{"formula": "OH-terminated m-HfO2(-111) (terminal OH: 2.3 nm⁻², bridging OH: 2.3 nm⁻²)", "case": "surface Hf atom (bonded to 6 O, and to O of the adsorbate; 1.8 Å below the adsorbate-free surface's top heavy atom) beside intact adsorbed SiMe3(OH), surface coverage 0.76 nm⁻²", "xc": "HSE06 ΔSCF on r2SCAN+rVV10 geometries", "remark": "its lab check passed, but had no case like this; less sure for a transition metal in a compound", "Hf 4f7/2 chemical shift referenced to the substrate's own Hf 4f7/2 line [eV]": 0.21}